Simulation summary

## elpasolite Rb2NaErF6
r2SCAN results
modulus of rigidity (G): 24.0 GPa
elastic modulus: 60.5 GPa
Poisson ratio: 0.26
ρ: 4.66 g/cm^3
inverse volume compressibility: 42.2 GPa
universal anisotropy index (5G_V/GR + KV/KR − 6): 0.26